crystal	case	theory	remark	result
Mg at the Σ5 (210)[001] symmetric tilt grain boundary in bcc Mo	one solute atom per 0.89 nm²	RPBE	only its sign in r2SCAN was checked against measurements	Rice-Wang change in work of separation per solute atom, solute left in its as-cleaved position (negative if embrittling) -0.66 eV
C impurity at the Sigma 11 (332) symmetric tilt boundary about [11̄0] in fcc Cu	one solute per 1.20 nm² of boundary area	r²SCAN	only its sign was checked against measurements	Rice-Wang embrittlement energy per solute atom, signed negative for embrittlers and positive for cohesion enhancers, solute at its lowest-energy site on either fracture surface 0.33 eV; ΔW_sep (solute at its lowest-energy fracture-surface site) 0.04 J m-2